AlN (Fm-3m), (110) surface, 8.6 Å film by HSE06 → IP 5.37 eV [lab value: AlN (P63mc): ionisation energy = 9.5 eV (air-exposed epitaxial film, unchanged after sputter and anneal, synchrotron ARUPS)]